Computed values

Mg-Ag-In compound Mg₆AgIn (P4/mmm), Li substitutional on Mg (next to 4 In and 8 Mg), 1 of 24 replaced
functional: PET-OMat-S (machine-learned potential)
substitution energy: -0.33 eV

pyrargyrite (silver orthothioantimonite), As substitutional on Sb, 1 of 6 replaced
functional: DFT (r2SCAN)
substitution energy: 0.30 eV

columbium carbide (NbC) (I4/mmm), Ta substitutional on Nb, (001)-oriented, in-plane biaxial strain of -0.8%, 1 of 16 sites doped
functional: SevenNet-l3i5 (machine-learned potential)
substitution energy: -0.26 eV

HfZrGe₂O₈ (I-4), P substitutional on O (site 1 of 2), 1 of 16 replaced
functional: PBE+rVV10L
remark: doubtful: it includes the strain energy of another functional's geometry
substitution energy: 6.61 eV

MgCdZnS₃ (magnesium cadmium zinc sulfide) (P3m1), Te substitutional on S (next to 3 Cd and 3 Zn), 1 of 12 replaced
functional: PET-OMat-S+D3(BJ) (machine-learned potential)
substitution energy: 1.35 eV

Sn₄S₅Se₃ (Pm), Bi substitutional on Se (site 3 of 3), 1 of 6 replaced
functional: SCAN
remark: doubtful: it includes the strain energy of another functional's geometry
substitution energy: 1.79 eV

Zn₃PbSn₂P₆ (zinc lead tin phosphide) (P-4m2), S substitutional on P (site 2 of 3), 1 of 12 replaced
functional: PBE+D3(BJ)
remark: doubtful: it includes the strain energy of another functional's geometry
substitution energy: -0.27 eV

WMoS₂Te₂ (P3m1), As substitutional on Te (site 1 of 4), 1 of 12 replaced
functional: PBE+D3(BJ)
substitution energy: 0.22 eV

In₄Ga₃AlN₈ (indium gallium aluminum nitride) (P3m1), Zn substitutional on In (site 2 of 4), 1 of 12 replaced
functional: MACE-MPA-0 (machine-learned potential)
substitution energy: 0.17 eV

Y-Ru-Al compound YRu₃Al₂ (P6/mmm), Bi substitutional on Al, 1 of 12 replaced
functional: DFT (PBE)
remark: doubtful: it includes the strain energy of another functional's geometry
substitution energy: 2.61 eV

HgTeWO₆ (P-42₁m), vanadium substitutional on Te, 1 of 4 replaced
functional: DFT (PBE)
remark: doubtful
substitution energy: -2.74 eV

Zr4Ru2N (Fd-3m), W substituting for Zr (6-fold site), 1 in 16
functional: PET-OMat-S+D3(BJ) (machine-learned potential)
substitution energy: 0.64 eV